[r2SCAN] reduced-density amorphous InGaZnO4 (ρ = 5.24 g cm⁻³), O atom (bonded to 2 In and 2 Zn; 3.17 Å from the defect) at an O vacancy holding one H (charge -1; as H on metal; the missing O was bonded to 2 Ga and 1 Zn; nearest metals Ga at 1.4 Å, Ga at 1.4 Å, Zn at 1.9 Å, Ga at 3.8 Å and In at 3.8 Å) (remark: not checked against measurements; a learned potential made the glass; metals trap two of the electrons, and in HSE06 such forms are almost never as stable as charge +1; without the cell's charged background, about 0.2 eV higher per unit of positive charge; with the core hole its sign may differ): initial-state oxygen 1s core-electron binding energy minus its mean value in the film without defects = -0.08 eV, change in the atom's initial-state O 1s binding energy on introducing the defect = -0.08 eV